Calculated properties

## F-terminated amorphous Al2O3 (7.2 F nm⁻²), surface Al atom (bonded to F and 3 O; 1.6 Å below the adsorbate-free surface's top heavy atom) beside intact adsorbed AlMe2(OiPr), coverage = 0.90/nm2
PBEsol ΔSCF on r2SCAN+rVV10 geometries results
remark: its lab check passed, but had no case like this; one small patch, and a learned potential made the glass; the surface is metastable, as it has a lower form; a bond of the surface opens
Al 2p3/2 core-level shift with respect to the substrate line: -0.11 eV

## partially F-terminated AlN(0001) (three F to every four top Al atoms), surface Al atom (bonded to 3 N, and to Br of the adsorbate; 1.8 Å below the adsorbate-free surface's top heavy atom) beside intact adsorbed HBr, coverage = 1.00/nm2
r2SCAN ΔSCF on r2SCAN+rVV10 geometries results
remark: its lab check passed, but had no case like this; the slab has an unscreened polarization field; the slab's own field lowers the top's lines by roughly 0.55 eV against the substrate's; at best metastable, as a reacted form is lower; a bond of the surface opens
Al 2p3/2 core-level shift with respect to the substrate line: 0.29 eV
initial-state term of ΔEB(Al 2p3/2) relative to the substrate line: 0.21 eV